Relaxed structures from a DFT study of W substituting for Ru at the coincidence interface of RuAl(110) with Ta-terminated WC-type TaN(0001)

They can include metastable forms and reference structures, such as a clean host or a free molecule. Learned potentials proposed many of the starting structures, and made any amorphous part.

A periodic cell (Al72N60Ru71Ta80W), relaxed in r2SCAN with the first 64 atoms held:
284
Lattice="5.9655 8.4365 0 -11.931 8.4365 0 0.6049 -0.4314 24.0188" pbc="T T T"
Ru -0.198 3.877 0.05
Ru 2.674 3.873 0.046
Ru -9.371 7.977 0.029
Ru 2.785 8.096 0.05
Ru 5.657 8.091 0.046
Ru -6.388 12.195 0.029
Ru -3.021 3.96 0.136
Ru -6.536 7.944 0.085
Ru -0.039 8.178 0.136
Ru -3.553 12.163 0.085
Al -7.869 5.762 0.229
Al -4.887 9.981 0.229
Al 1.196 1.733 0.281
Al -4.742 5.963 0.293
Al 4.179 5.951 0.281
Al -1.648 6.105 0.28
Al -1.759 10.181 0.293
Al 1.334 10.323 0.28
Al -1.744 1.773 0.514
Al 1.239 5.992 0.514
Al -7.832 10.123 0.498
Al -4.849 14.341 0.498
N -7.121 5.087 20.329
N -4.138 9.305 20.329
N 0.288 2.91 20.411
N 2.993 4.179 20.408
N -2.124 4.574 20.388
N 0.577 5.854 20.417
N -4.454 6.329 20.361
N -9.497 6.762 20.38
N 3.271 7.128 20.411
N -1.829 7.568 20.38
N -6.803 8.029 20.374
N 5.976 8.397 20.408
N 0.858 8.792 20.388
N -9.223 9.69 20.395
N 3.56 10.072 20.417
N -1.472 10.547 20.361
N -6.514 10.981 20.38
N 1.154 11.786 20.38
N -3.82 12.247 20.374
N -6.24 13.908 20.395
Ta -5.48 4.962 21.841
Ta -7.744 6.663 21.811
Ta -5.074 7.925 21.828
Ta -2.498 9.18 21.841
Ta -4.761 10.881 21.811
Ta -2.091 12.143 21.828
Ta -0.699 1.495 21.908
Ta 2.005 2.802 21.868
Ta -3.192 3.158 21.86
Ta -0.463 4.375 21.855
Ta 2.284 5.713 21.908
Ta -2.798 6.119 21.855
Ta 4.987 7.02 21.868
Ta -0.21 7.376 21.86
Ta -10.173 8.265 21.854
Ta 2.52 8.593 21.855
Ta -7.499 9.578 21.879
Ta 0.185 10.337 21.855
Ta -7.19 12.484 21.854
Ta -4.517 13.796 21.879
Ru -2.602 7.623 24.012
Ru 0.381 11.841 24.012
Al -4.738 3.884 2.289
Ru -6.28 5.935 2.276
Ru -3.241 5.976 2.315
Al -10.757 8.021 2.33
Al -4.774 8.026 2.267
Al -1.755 8.102 2.289
Ru -6.262 10.121 2.334
Ru -3.299 10.154 2.28
Ru -0.258 10.194 2.318
Al -7.774 12.239 2.331
Al -1.791 12.244 2.267
Ru -3.281 14.339 2.331
Ru -0.244 1.743 2.41
Al -1.718 3.866 2.389
Al 1.211 3.883 2.356
Ru -0.285 5.993 2.382
Ru 2.739 5.961 2.409
Al -7.815 8.034 2.359
Al 1.264 8.084 2.389
Al 4.193 8.1 2.354
Ru -9.309 10.167 2.389
Ru 2.696 10.21 2.384
Al -4.833 12.251 2.36
Ru -6.327 14.385 2.386
Al -7.75 5.936 4.432
Al -4.764 5.948 4.418
Ru -6.25 8.043 4.407
Ru -9.263 8.05 4.429
Ru -3.268 8.058 4.41
Al -4.765 10.154 4.447
Al -1.782 10.167 4.43
Ru -6.28 12.265 4.431
Ru -3.268 12.259 4.406
Ru -0.285 12.274 4.41
Al -4.777 14.372 4.446
Al 1.193 1.746 4.537
Al -1.776 1.751 4.513
Ru 2.692 3.85 4.459
Ru -3.265 3.857 4.452
Ru -0.286 3.863 4.481
Al -1.772 5.968 4.488
Al 1.208 5.971 4.51
Al 4.177 5.963 4.533
Ru -0.283 8.079 4.452
Ru 2.697 8.083 4.479
Ru 5.675 8.068 4.456
Al -7.754 10.154 4.458
Al 1.205 10.186 4.502
Ru -6.267 5.935 6.525
Al -7.752 8.05 6.48
Al -4.769 8.05 6.528
Al -10.722 8.081 6.546
Al -1.78 8.055 6.55
Ru -3.277 10.152 6.55
Al -4.771 12.263 6.481
Al -1.778 12.263 6.528
Ru -3.288 14.375 6.533
Ru -0.296 1.76 6.619
Al -4.762 3.836 6.551
Al -1.787 3.857 6.611
Al 1.201 3.863 6.572
Ru -3.268 5.947 6.56
Ru -0.285 5.966 6.62
Ru 2.69 5.977 6.616
Al 1.198 8.077 6.605
Al 4.187 8.081 6.566
Ru -9.218 10.187 6.58
Ru -6.262 10.157 6.561
Ru -0.294 10.168 6.59
Ru 2.698 10.187 6.629
Al -7.736 12.297 6.552
Ru -6.233 14.403 6.575
Al -4.812 5.954 8.55
Al -7.79 5.914 8.585
Ru -6.336 8.049 8.639
Ru -9.184 8.073 8.62
Al -1.838 10.14 8.632
Ru -6.194 12.29 8.63
Ru -3.332 12.269 8.607
Al 1.266 1.769 8.661
Ru -0.266 3.885 8.735
Ru 2.702 3.891 8.669
Al -1.803 5.923 8.743
Al 4.259 5.98 8.658
Ru -3.277 8.014 8.674
Ru -0.316 8.043 8.742
Ru 2.732 8.095 8.727
Ru 5.689 8.105 8.664
Al -4.779 10.136 8.656
Al 1.19 10.133 8.744
Al -7.726 10.224 8.683
Ru -0.277 12.262 8.714
Al -4.734 14.432 8.676
Al -1.76 1.788 8.763
Ru -3.308 3.851 8.761
Al 1.231 6 8.755
Al -10.676 8.119 10.523
Al -4.842 8.115 10.507
Al -1.891 12.136 10.506
Al -7.692 12.341 10.527
Al 1.231 8.07 10.739
Al -4.733 12.297 10.742
Al -4.86 3.55 10.828
Al -1.78 3.881 10.754
Al 1.347 4.009 10.771
Al -1.915 7.842 10.791
Al -7.782 8.155 10.751
Al 4.35 8.212 10.766
Ru -0.04 1.873 10.916
W -6.367 5.865 10.937
Ru -3.71 5.852 10.906
Ru 2.968 6.085 10.921
Ru -0.564 10.014 10.929
Ru -3.188 14.436 10.947
Ru -0.195 5.949 11.04
Ru -3.39 10.089 10.985
Ru 2.781 10.143 11.047
Ru -9.149 10.24 10.986
Ru -6.265 10.237 10.989
Ru -6.118 14.426 10.98
Ta -5.126 7.877 13.149
Ta -10.247 8.257 13.144
Ta -2.13 12.113 13.149
Ta -0.802 1.468 13.211
Ta 1.919 2.698 13.214
Ta -3.096 3.246 13.219
Ta -0.419 4.423 13.206
Ta 2.177 5.686 13.208
Ta -2.712 6.203 13.187
Ta -7.778 6.594 13.22
Ta 4.913 6.909 13.21
Ta -0.118 7.472 13.206
Ta 2.573 8.63 13.206
Ta -2.382 9.178 13.218
Ta -7.542 9.58 13.188
Ta 0.291 10.426 13.216
Ta -4.797 10.82 13.179
Ta -7.257 12.478 13.151
Ta -4.537 13.78 13.178
Ta -5.4 4.934 13.262
N -6.828 8.017 14.647
N -4.133 9.293 14.64
N -9.253 9.673 14.65
N -6.547 10.943 14.64
N -3.85 12.23 14.642
N -6.267 13.886 14.647
N -3.566 15.161 14.643
N 0.258 2.881 14.681
N -4.737 3.367 14.724
N 2.963 4.171 14.652
N -2.074 4.622 14.691
N -7.117 5.075 14.668
N 0.552 5.865 14.68
N -4.425 6.336 14.652
N 3.246 7.096 14.679
N -1.762 7.596 14.698
N 5.948 8.386 14.651
N 0.909 8.836 14.691
N 3.538 10.081 14.686
N -1.438 10.55 14.659
Ta -0.707 1.499 16.1
Ta 1.98 2.776 16.089
Ta -3.072 3.21 16.106
Ta -0.402 4.458 16.101
Ta -5.445 4.919 16.099
Ta 2.275 5.718 16.098
Ta -2.765 6.177 16.087
Ta -7.838 6.609 16.078
Ta 4.964 6.993 16.087
Ta -0.093 7.428 16.099
Ta -5.145 7.88 16.058
Ta -10.242 8.267 16.063
Ta 2.582 8.674 16.101
Ta -2.464 9.138 16.082
Ta -7.547 9.548 16.074
Ta 0.218 10.392 16.098
Ta -4.854 10.826 16.065
Ta -2.164 12.093 16.061
Ta -7.259 12.485 16.063
Ta -4.564 13.764 16.07
N 0.293 2.909 17.542
N 2.986 4.185 17.533
N -2.085 4.611 17.538
N -7.142 5.059 17.511
N 0.596 5.865 17.542
N -4.457 6.327 17.516
N 3.277 7.126 17.541
N -1.782 7.574 17.528
N -6.839 8.019 17.51
N 5.969 8.403 17.533
N 0.897 8.826 17.538
N -4.16 9.278 17.503
N -9.238 9.677 17.523
N 3.579 10.082 17.544
N -1.477 10.543 17.517
N -6.552 10.957 17.512
N 1.202 11.792 17.536
N -3.857 12.235 17.507
N -6.254 13.895 17.521
N -3.571 15.175 17.514
Ta -7.832 6.616 18.944
Ta -5.145 7.88 18.944
Ta -4.849 10.834 18.94
Ta -2.163 12.098 18.945
Ta -0.701 1.505 18.997
Ta 1.991 2.781 18.977
Ta -3.089 3.192 18.979
Ta -0.406 4.459 18.983
Ta -5.451 4.917 18.957
Ta 2.281 5.723 18.996
Ta -2.78 6.161 18.965
Ta 4.974 6.999 18.976
Ta -0.107 7.411 18.976
Ta -10.229 8.283 18.965
Ta 2.577 8.676 18.983
Ta -2.469 9.135 18.953
Ta -7.535 9.562 18.97
Ta 0.202 10.378 18.968
Ta -7.246 12.501 18.964
Ta -4.552 13.78 18.969

A periodic cell (Al72N60Ru71Ta80W), relaxed in r2SCAN with the first 64 atoms held:
284
Lattice="5.9655 8.4365 0 -11.931 8.4365 0 0.6049 -0.4314 24.0188" pbc="T T T"
Ru -0.198 3.877 0.05
Ru 2.674 3.873 0.046
Ru -9.371 7.977 0.029
Ru 2.785 8.096 0.05
Ru 5.657 8.091 0.046
Ru -6.388 12.195 0.029
Ru -3.021 3.96 0.136
Ru -6.536 7.944 0.085
Ru -0.039 8.178 0.136
Ru -3.553 12.163 0.085
Al -7.869 5.762 0.229
Al -4.887 9.981 0.229
Al 1.196 1.733 0.281
Al -4.742 5.963 0.293
Al 4.179 5.951 0.281
Al -1.648 6.105 0.28
Al -1.759 10.181 0.293
Al 1.334 10.323 0.28
Al -1.744 1.773 0.514
Al 1.239 5.992 0.514
Al -7.832 10.123 0.498
Al -4.849 14.341 0.498
N -7.121 5.087 20.329
N -4.138 9.305 20.329
N 0.288 2.91 20.411
N 2.993 4.179 20.408
N -2.124 4.574 20.388
N 0.577 5.854 20.417
N -4.454 6.329 20.361
N -9.497 6.762 20.38
N 3.271 7.128 20.411
N -1.829 7.568 20.38
N -6.803 8.029 20.374
N 5.976 8.397 20.408
N 0.858 8.792 20.388
N -9.223 9.69 20.395
N 3.56 10.072 20.417
N -1.472 10.547 20.361
N -6.514 10.981 20.38
N 1.154 11.786 20.38
N -3.82 12.247 20.374
N -6.24 13.908 20.395
Ta -5.48 4.962 21.841
Ta -7.744 6.663 21.811
Ta -5.074 7.925 21.828
Ta -2.498 9.18 21.841
Ta -4.761 10.881 21.811
Ta -2.091 12.143 21.828
Ta -0.699 1.495 21.908
Ta 2.005 2.802 21.868
Ta -3.192 3.158 21.86
Ta -0.463 4.375 21.855
Ta 2.284 5.713 21.908
Ta -2.798 6.119 21.855
Ta 4.987 7.02 21.868
Ta -0.21 7.376 21.86
Ta -10.173 8.265 21.854
Ta 2.52 8.593 21.855
Ta -7.499 9.578 21.879
Ta 0.185 10.337 21.855
Ta -7.19 12.484 21.854
Ta -4.517 13.796 21.879
Ru -2.602 7.623 24.012
Ru 0.381 11.841 24.012
Al -4.769 3.881 2.253
Al 1.201 3.88 2.347
Ru -6.287 5.941 2.28
Ru -3.247 5.973 2.317
Al -10.755 8.022 2.337
Al -4.769 8.025 2.268
Al -1.761 8.096 2.291
Ru -6.259 10.115 2.333
Ru -3.298 10.155 2.282
Ru -0.267 10.183 2.317
Al -7.741 12.24 2.295
Al -1.794 12.242 2.265
Ru -3.282 14.336 2.336
Ru -0.246 1.74 2.414
Al -1.712 3.862 2.382
Ru -0.29 5.989 2.389
Ru 2.743 5.957 2.405
Al -7.824 8.034 2.361
Al 1.262 8.078 2.397
Al 4.19 8.103 2.365
Ru -9.305 10.167 2.387
Ru 2.688 10.208 2.38
Al -4.832 12.252 2.361
Ru -6.321 14.393 2.391
Ru 2.751 3.847 4.382
Ru -3.325 3.853 4.378
Al -7.755 5.939 4.449
Al -4.776 5.957 4.433
Ru -9.268 8.049 4.44
Ru -6.253 8.04 4.402
Ru -3.267 8.057 4.415
Al -4.767 10.151 4.447
Al -1.784 10.159 4.436
Ru -6.272 12.267 4.433
Ru -3.271 12.259 4.41
Ru -0.301 12.276 4.404
Al -1.785 1.752 4.514
Al 1.196 1.751 4.535
Ru -0.29 3.863 4.489
Al -1.795 5.954 4.503
Al 1.213 5.965 4.511
Al 4.184 5.982 4.543
Ru -0.296 8.044 4.47
Ru 2.691 8.08 4.486
Ru 5.678 8.092 4.48
Al -7.741 10.141 4.459
Al 1.181 10.165 4.499
Al -4.772 14.377 4.466
Al -1.992 3.847 6.424
Al 1.405 3.853 6.373
Al -4.783 3.83 6.54
Al -7.744 8.043 6.483
Al -4.783 8.05 6.522
Al -4.774 12.271 6.494
Al -1.787 12.259 6.53
Ru -6.268 5.93 6.551
Ru -3.291 5.963 6.589
Ru 2.684 5.984 6.628
Al -1.78 8.036 6.566
Al -10.726 8.079 6.566
Al 1.172 8.051 6.611
Al 4.193 8.095 6.575
Ru -9.212 10.164 6.579
Ru -6.262 10.162 6.563
Ru -3.287 10.152 6.553
Ru -0.305 10.151 6.587
Ru 2.677 10.161 6.62
Al -7.735 12.298 6.552
Ru -6.239 14.409 6.585
Ru -3.278 14.373 6.566
Ru -0.29 1.948 6.786
Ru -0.293 5.759 6.807
W -0.231 3.857 8.443
Al -4.841 5.931 8.643
Ru -9.169 8.012 8.643
Ru -6.325 8.05 8.626
Al -1.851 10.148 8.644
Ru -6.233 12.28 8.634
Ru -3.339 12.266 8.628
Al 1.382 1.628 8.712
Ru -3.238 3.847 8.735
Ru 2.585 3.878 8.688
Al -7.748 5.886 8.673
Al 4.248 5.979 8.663
Ru -3.308 8.049 8.673
Ru -0.328 8.048 8.747
Ru 2.716 8.096 8.734
Ru 5.681 8.114 8.674
Al -4.797 10.145 8.676
Al 1.179 10.142 8.745
Al -7.729 10.199 8.688
Ru -0.28 12.228 8.677
Al -4.757 14.414 8.691
Al -1.869 1.702 8.81
Al -1.904 6.01 8.814
Al 1.3 6.093 8.837
Al -4.861 8.032 10.519
Al -10.697 8.097 10.547
Al -1.862 12.236 10.515
Al -7.725 12.322 10.524
Al -4.767 12.285 10.741
Al -4.87 3.662 10.783
Al -1.785 3.888 10.768
Al 1.351 4.03 10.846
Al -1.915 7.902 10.792
Al -7.735 8.058 10.755
Al 1.209 8.11 10.754
Al 4.323 8.221 10.782
Ru -0.074 1.925 10.866
Ru -3.569 5.863 10.933
Ru 2.947 6.085 10.928
Ru -0.57 10.072 10.928
Ru -6.385 5.86 10.997
Ru -0.235 5.964 11.023
Ru -3.407 10.094 10.995
Ru -9.152 10.197 10.996
Ru -6.278 10.209 10.982
Ru -6.167 14.422 10.984
Ru -3.285 14.416 10.987
Ru 2.752 10.171 11.051
Ta -0.792 1.465 13.199
Ta 1.923 2.687 13.221
Ta -3.09 3.265 13.219
Ta -0.418 4.424 13.213
Ta -5.358 4.97 13.226
Ta 2.183 5.686 13.224
Ta -2.684 6.227 13.213
Ta -7.787 6.585 13.186
Ta 4.909 6.91 13.214
Ta -0.109 7.477 13.21
Ta -5.109 7.895 13.154
Ta -10.244 8.246 13.162
Ta 2.575 8.641 13.21
Ta -2.374 9.192 13.227
Ta -7.543 9.559 13.184
Ta 0.301 10.444 13.21
Ta -4.806 10.806 13.182
Ta -2.123 12.113 13.153
Ta -7.268 12.469 13.151
Ta -4.563 13.778 13.179
N -6.834 8.013 14.642
N -4.125 9.299 14.649
N -6.551 10.938 14.641
N -3.851 12.231 14.639
N -3.567 15.155 14.642
N 0.26 2.882 14.681
N -4.735 3.389 14.714
N 2.962 4.167 14.657
N -2.068 4.629 14.696
N -7.107 5.079 14.652
N 0.556 5.869 14.687
N -4.415 6.34 14.658
N 3.245 7.099 14.684
N -1.752 7.609 14.711
N 5.946 8.385 14.655
N 0.915 8.846 14.691
N -9.255 9.664 14.655
N 3.545 10.087 14.68
N -1.431 10.558 14.658
N -6.273 13.884 14.651
Ta -0.706 1.5 16.097
Ta 1.98 2.774 16.092
Ta -3.07 3.215 16.104
Ta -0.399 4.46 16.103
Ta -5.442 4.926 16.089
Ta 2.277 5.719 16.103
Ta -2.761 6.183 16.096
Ta -7.836 6.608 16.067
Ta 4.963 6.992 16.09
Ta -0.088 7.434 16.103
Ta -5.143 7.881 16.057
Ta -10.243 8.264 16.067
Ta 2.585 8.679 16.102
Ta -2.46 9.144 16.088
Ta -7.547 9.545 16.073
Ta 0.223 10.4 16.095
Ta -4.853 10.827 16.066
Ta -2.161 12.099 16.057
Ta -7.26 12.482 16.065
Ta -4.565 13.762 16.071
N 0.294 2.909 17.543
N 2.986 4.185 17.535
N -2.083 4.612 17.539
N -7.141 5.061 17.506
N 0.597 5.867 17.545
N -4.456 6.329 17.517
N 3.277 7.128 17.543
N -1.779 7.579 17.532
N -6.838 8.017 17.508
N 5.968 8.403 17.534
N 0.899 8.831 17.538
N -4.158 9.279 17.505
N -9.237 9.676 17.524
N 3.581 10.085 17.543
N -1.474 10.547 17.516
N -6.552 10.956 17.512
N 1.204 11.796 17.533
N -3.855 12.235 17.507
N -6.254 13.894 17.523
N -3.569 15.173 17.513
Ta -7.831 6.616 18.941
Ta -5.144 7.881 18.943
Ta -4.848 10.834 18.94
Ta -2.162 12.099 18.943
Ta -0.701 1.505 18.997
Ta 1.992 2.781 18.977
Ta -3.088 3.194 18.978
Ta -0.405 4.459 18.984
Ta -5.451 4.919 18.955
Ta 2.282 5.724 18.998
Ta -2.779 6.162 18.967
Ta 4.975 6.999 18.977
Ta -0.106 7.412 18.978
Ta -10.229 8.283 18.965
Ta 2.578 8.677 18.983
Ta -2.468 9.137 18.954
Ta -7.534 9.562 18.969
Ta 0.203 10.38 18.967
Ta -7.246 12.501 18.965
Ta -4.552 13.78 18.969

A periodic cell (Al72N60Ru71Ta80W), relaxed in r2SCAN with the first 64 atoms held:
284
Lattice="5.9655 8.4365 0 -11.931 8.4365 0 0.6049 -0.4314 24.0188" pbc="T T T"
Ru -0.198 3.877 0.05
Ru 2.674 3.873 0.046
Ru -9.371 7.977 0.029
Ru 2.785 8.096 0.05
Ru 5.657 8.091 0.046
Ru -6.388 12.195 0.029
Ru -3.021 3.96 0.136
Ru -6.536 7.944 0.085
Ru -0.039 8.178 0.136
Ru -3.553 12.163 0.085
Al -7.869 5.762 0.229
Al -4.887 9.981 0.229
Al 1.196 1.733 0.281
Al -4.742 5.963 0.293
Al 4.179 5.951 0.281
Al -1.648 6.105 0.28
Al -1.759 10.181 0.293
Al 1.334 10.323 0.28
Al -1.744 1.773 0.514
Al 1.239 5.992 0.514
Al -7.832 10.123 0.498
Al -4.849 14.341 0.498
N -7.121 5.087 20.329
N -4.138 9.305 20.329
N 0.288 2.91 20.411
N 2.993 4.179 20.408
N -2.124 4.574 20.388
N 0.577 5.854 20.417
N -4.454 6.329 20.361
N -9.497 6.762 20.38
N 3.271 7.128 20.411
N -1.829 7.568 20.38
N -6.803 8.029 20.374
N 5.976 8.397 20.408
N 0.858 8.792 20.388
N -9.223 9.69 20.395
N 3.56 10.072 20.417
N -1.472 10.547 20.361
N -6.514 10.981 20.38
N 1.154 11.786 20.38
N -3.82 12.247 20.374
N -6.24 13.908 20.395
Ta -5.48 4.962 21.841
Ta -7.744 6.663 21.811
Ta -5.074 7.925 21.828
Ta -2.498 9.18 21.841
Ta -4.761 10.881 21.811
Ta -2.091 12.143 21.828
Ta -0.699 1.495 21.908
Ta 2.005 2.802 21.868
Ta -3.192 3.158 21.86
Ta -0.463 4.375 21.855
Ta 2.284 5.713 21.908
Ta -2.798 6.119 21.855
Ta 4.987 7.02 21.868
Ta -0.21 7.376 21.86
Ta -10.173 8.265 21.854
Ta 2.52 8.593 21.855
Ta -7.499 9.578 21.879
Ta 0.185 10.337 21.855
Ta -7.19 12.484 21.854
Ta -4.517 13.796 21.879
Ru -2.602 7.623 24.012
Ru 0.381 11.841 24.012
Al -1.83 12.234 2.225
Al -4.727 3.88 2.278
Al 1.24 3.879 2.321
Ru -6.287 5.928 2.278
Ru -3.243 5.975 2.325
Al -10.76 8.014 2.334
Al -4.783 8.017 2.269
Al -1.753 8.094 2.297
Ru -6.263 10.117 2.336
Ru -3.304 10.137 2.282
Ru -0.266 10.191 2.316
Al -7.772 12.236 2.331
Ru -3.284 14.337 2.333
Ru -0.239 1.736 2.405
Al -1.726 3.862 2.381
Ru -0.284 5.985 2.381
Ru 2.743 5.966 2.408
Al -7.81 8.028 2.364
Al 1.26 8.081 2.401
Al 4.195 8.099 2.359
Ru -9.304 10.157 2.388
Ru 2.695 10.204 2.386
Al -4.833 12.243 2.36
Ru -6.325 14.376 2.391
Ru -0.352 12.265 4.328
Ru -0.228 3.857 4.409
Al -7.762 5.941 4.448
Al -4.779 5.927 4.431
Ru -9.262 8.041 4.428
Ru -6.246 8.032 4.417
Ru -3.281 8.019 4.429
Al -1.8 10.135 4.44
Ru -3.276 12.25 4.406
Ru -6.278 12.259 4.435
Al 1.202 1.724 4.535
Al -1.766 1.751 4.51
Ru -3.265 3.849 4.457
Ru 2.704 3.838 4.454
Al -1.773 5.953 4.508
Al 1.221 5.98 4.511
Al 4.173 5.96 4.541
Ru -0.289 8.067 4.459
Ru 2.703 8.104 4.501
Ru 5.67 8.056 4.462
Al -7.748 10.141 4.462
Al -4.765 10.14 4.452
Al 1.19 10.178 4.496
Al -4.77 14.365 4.463
Al -4.968 3.824 6.336
Al -1.587 3.852 6.421
Al -7.759 8.045 6.484
Al -4.762 8.021 6.541
Al -10.713 8.056 6.548
Al -1.794 12.247 6.523
Al -4.764 12.255 6.493
Ru -0.291 1.723 6.616
Al 1.211 3.848 6.563
Ru -6.275 5.939 6.554
Ru -0.276 5.973 6.625
Ru 2.686 5.967 6.618
Al -1.8 8.023 6.556
Al 1.212 8.082 6.612
Al 4.179 8.075 6.585
Ru -6.256 10.148 6.565
Ru -3.285 10.131 6.558
Ru -0.302 10.137 6.601
Ru -9.219 10.172 6.58
Al -7.74 12.283 6.557
Ru -6.235 14.385 6.582
Ru -3.275 14.361 6.564
Ru -3.288 5.737 6.769
Ru 2.695 10.367 6.797
W -3.341 3.839 8.438
Ru -9.184 8.047 8.633
Ru -6.338 8.085 8.636
Al -1.854 10.126 8.65
Ru -6.2 12.266 8.634
Ru -3.304 12.252 8.629
Al 1.266 1.736 8.659
Ru -0.341 3.85 8.722
Ru 2.678 3.868 8.675
Al -7.765 5.904 8.674
Al -4.953 6.043 8.701
Al 4.244 5.954 8.66
Ru -3.283 7.989 8.678
Ru 5.702 8.049 8.672
Ru 2.721 8.083 8.732
Al -4.77 10.124 8.678
Al -7.743 10.213 8.688
Ru -0.177 12.226 8.685
Al -4.731 14.392 8.69
Al -1.666 1.673 8.819
Al -1.696 5.984 8.811
Al 1.223 5.978 8.76
Ru -0.32 8.038 8.752
Al 1.107 10.031 8.83
Al -4.837 8.018 10.53
Al -10.674 8.077 10.536
Al -1.831 12.228 10.508
Al -7.706 12.307 10.531
Al -4.746 12.266 10.742
Al -1.766 3.833 10.764
Al 1.317 3.976 10.76
Al -1.903 7.866 10.804
Al 1.223 8.038 10.759
Al -7.746 8.057 10.755
Al 4.324 8.175 10.77
Ru -0.033 1.826 10.916
Al -4.888 3.622 10.855
Ru -3.518 5.783 10.886
Ru 2.939 6.047 10.909
Ru -0.569 10.047 10.939
Ru -6.371 5.869 10.993
Ru -0.224 5.926 11.048
Ru -3.393 10.075 10.986
Ru 2.761 10.14 11.024
Ru -9.146 10.194 10.997
Ru -6.268 10.197 10.985
Ru -6.156 14.401 10.995
Ru -3.272 14.399 10.981
Ta -0.802 1.47 13.216
Ta 1.922 2.696 13.213
Ta -3.098 3.267 13.218
Ta -0.412 4.426 13.213
Ta -5.356 4.974 13.233
Ta 2.176 5.69 13.211
Ta -2.695 6.222 13.202
Ta -7.786 6.586 13.188
Ta 4.906 6.909 13.213
Ta -0.118 7.485 13.218
Ta -5.118 7.896 13.157
Ta -10.247 8.255 13.156
Ta 2.572 8.648 13.206
Ta -2.379 9.186 13.227
Ta -7.544 9.562 13.181
Ta 0.297 10.44 13.221
Ta -4.805 10.805 13.183
Ta -2.125 12.112 13.15
Ta -7.264 12.473 13.153
Ta -4.559 13.777 13.177
N -6.837 8.014 14.643
N -6.551 10.94 14.641
N -3.851 12.231 14.639
N -6.274 13.885 14.649
N -3.568 15.157 14.641
N 0.259 2.882 14.684
N -4.738 3.39 14.715
N 2.961 4.171 14.653
N -2.072 4.632 14.691
N -7.111 5.079 14.652
N 0.553 5.87 14.687
N -4.418 6.342 14.663
N 3.241 7.102 14.68
N -1.757 7.606 14.711
N 5.945 8.389 14.654
N 0.912 8.845 14.695
N -4.128 9.3 14.651
N -9.258 9.669 14.65
N 3.537 10.089 14.687
N -1.434 10.557 14.66
Ta -0.708 1.502 16.101
Ta 1.979 2.776 16.09
Ta -3.072 3.216 16.104
Ta -0.402 4.462 16.103
Ta -5.445 4.926 16.091
Ta 2.275 5.72 16.1
Ta -2.763 6.184 16.094
Ta -7.838 6.609 16.068
Ta 4.962 6.994 16.089
Ta -0.09 7.434 16.104
Ta -5.146 7.882 16.059
Ta -10.245 8.265 16.065
Ta 2.582 8.679 16.102
Ta -2.463 9.144 16.089
Ta -7.549 9.547 16.072
Ta 0.22 10.401 16.099
Ta -4.855 10.828 16.066
Ta -2.162 12.099 16.057
Ta -7.262 12.484 16.064
Ta -4.566 13.764 16.07
N 0.293 2.91 17.543
N 2.985 4.186 17.534
N -2.085 4.613 17.539
N -7.143 5.061 17.506
N 0.596 5.867 17.544
N -4.458 6.33 17.517
N 3.276 7.129 17.542
N -1.781 7.579 17.533
N -6.84 8.018 17.508
N 5.967 8.404 17.534
N 0.898 8.831 17.54
N -4.16 9.28 17.506
N -9.238 9.677 17.523
N 3.579 10.085 17.545
N -1.476 10.548 17.517
N -6.553 10.957 17.512
N 1.202 11.797 17.534
N -3.857 12.236 17.507
N -6.255 13.895 17.522
N -3.57 15.175 17.512
Ta -7.832 6.616 18.941
Ta -5.146 7.881 18.944
Ta -4.849 10.835 18.94
Ta -2.163 12.099 18.944
Ta -0.702 1.506 18.997
Ta 1.991 2.782 18.977
Ta -3.089 3.194 18.979
Ta -0.406 4.46 18.984
Ta -5.452 4.919 18.955
Ta 2.281 5.724 18.997
Ta -2.78 6.162 18.967
Ta 4.974 7 18.976
Ta -0.106 7.412 18.978
Ta -10.229 8.283 18.965
Ta 2.577 8.678 18.983
Ta -2.469 9.137 18.955
Ta -7.535 9.562 18.969
Ta 0.203 10.38 18.968
Ta -7.246 12.502 18.965
Ta -4.552 13.78 18.968
